Within DFT-r2SCAN, an H atom (of a hydroxyl; nearest O at 0.998 and 1.64 Å; its O has Zn at 1.91 Å (which has 3 O), In at 2.11 Å (6 O), Zn at 2.40 Å (5 O)) at interstitial H (charge -1; as a hydroxyl; nearest metals Zn at 2.2 Å, Zn at 2.4 Å, In at 2.8 Å, Ga at 2.9 Å and Zn at 3.1 Å) in amorphous InGaZnO4 (remark: such values missed their lab check, which had only other elements; a learned potential made the glass; metals trap two of the electrons, and in HSE06 such forms are almost never as stable as charge +1; includes a lasting rearrangement of the glass) is found to have a quadrupole coupling C_Q of ²H of 0.198 MHz and a field-gradient asymmetry η of 0.09.